According to r2SCAN, a neutral Sr vacancy in Ba2SrCu3F14 [C2/c] (Sr-rich) has an unrelaxed formation energy E_f of 12.91 eV.